Simulation summary

Crystal & Space group & Case & Theory & Remark & Result \\
\hline
MoTaScO$_{7}$ & P31c, no. 159 & - & r2SCAN meta-GGA & - & net magnetic moment 0.00 μB per atom \\
GdPd2Hg & Fm-3m & - & DFT (PBE) & - & volume 19.9 Å³ per atom \\
BiLa$_{2}$Sb & R$\bar{3}$m, no. 166 & - & r2SCAN+rVV10 & - & formation energy -1.41 eV per atom \\
KAg4VO4 & F-43m & - & r2SCAN+rVV10 & - & density 5.90 g/cm³; energy above competing phases 132 meV/atom; cohesive energy 4.20 eV/atom \\
Ni3V3S8 & Cm & - & r2SCAN meta-GGA & the magnetic order is undecided & largest atomic moment 1.50 μB; magnetisation 0.16 T; size of the spin polarisation at Fermi level 98 % \\
IrTiRb$_{2}$O$_{6}$ & Cmc2$_{1}$, no. 36 & - & r2SCAN meta-GGA & - & calculated least direct gap 0.69 eV \\
SnNi$_{4}$Mn$_{4}$As$_{3}$ & I$\bar{4}$2m, no. 121 & - & r2SCAN meta-GGA & - & net magnetic moment 1.28 μB per atom \\
RuRb$_{2}$Br$_{6}$ & I4/mmm, no. 139 & - & r2SCAN meta-GGA & - & largest atomic moment 1.42 μB; magnetisation 0.00 T \\
Ba2ScNbO6 & R-3m & - & r2SCAN meta-GGA & - & formation energy -3.40 eV per atom \\
Ir$_{9}$Fe$_{2}$Mn$_{5}$ & I4/mmm, no. 139 & - & r2SCAN meta-GGA & - & density 16.14 g/cm³; energy above competing phases 49 meV/atom; cohesive energy 5.90 eV/atom; states at Fermi level 0.75 per eV per atom \\
Rb2MnBr5 & P4/mmm & - & r2SCAN meta-GGA & - & volume 35.9 Å³ per atom \\
rhombohedral CrCl$_{3}$ & - & bands: r2scan & r2SCAN meta-GGA & - & width W of the frontier d bands 0.67 eV; strongest hopping in the frontier d bands 0.137 eV; spread of the frontier d orbitals' levels 0.02 eV \\